Simulation summary

r2SCAN meta-GGA gives Al3 C3 Sc1 (No. 61) a net moment of 0.00 μB/atom.
r2SCAN meta-GGA predicts that cotunnite SrF2 has a shear modulus of 30 GPa and a Young's modulus of 78 GPa. Experimentally, SrF2 (Fm-3m) has a shear modulus of 34.6 GPa (300 K, Hill average of single-crystal elastic constants) and a Young's modulus of 89 GPa.
HSE06 hybrid DFT gives Sr4Ca4Ti3Ge5O24 (I41/a) a computed band gap of 4.12 eV.
r2SCAN meta-GGA gives H4 Ni5 (No. 166) an energy of formation of 0.01 eV/atom.